BaScAgS2Se in Cmcm, at 2 GPa
functional: DFT (PBEsol)
minimum optical phonon frequency ω_min at the Γ point (imaginary modes negative): 44.58 cm-1

YCoAl2 in Cmcm, +1.5% uniaxial strain along [100]
functional: hybrid DFT (HSE06)
minimum optical phonon frequency ω_min at the Γ point (imaginary modes negative): 114.5 cm-1

indium monoselenide (InSe) in C2/m
functional: MACE-MPA-0+D3(BJ) (machine-learned potential)
minimum optical phonon frequency ω_min at the Γ point (imaginary modes negative): 37.23 cm-1

InAlO3 in Pm-3m
functional: SevenNet-l3i5 (machine-learned potential)
minimum optical phonon frequency ω_min at the Γ point (imaginary modes negative): -181.2 cm-1